Computed values

With r²SCAN, we obtain for CuLi2SbS4 [Pc] a V/N of 21.0 Å3/atom.

With r²SCAN, we obtain for Ga2NiCuZr8 [P422] a V/N of 19.6 Å3/atom.

With TPSS, we obtain for TiFe4Si3 [P4/mmm] a density of states within about 0.2 eV of the Fermi energy of 0.218 states/eV per atom.

Calculations on BiSb3S2Se2Te2 [Cm] with r2SCAN+D3(BJ) yield an E_form of -0.29 eV per atom.

With optB88-vdW, we obtain for Ir2Co3Ag [P3m1] a density of states within about 0.2 eV of the Fermi energy of 1.210 states/eV per atom, a spin polarization around the Fermi energy of -10.32 % and a largest local magnetic moment (spin contribution) of 1.696 μB.

With DFT-LDA, we obtain for ScY3O6 [R-3] (remark: doubtful: it includes the strain energy of another functional's geometry) an E_form of -3.95 eV per atom.

With rev-vdW-DF2, we obtain for CaS2C2O6H6 [R-3] an electron effective mass m* of 0.83 m_e.

With GGA-PBEsol, we obtain for Eu2Cs2PAs [P4mm] a net magnetization of 2.33 μB per atom.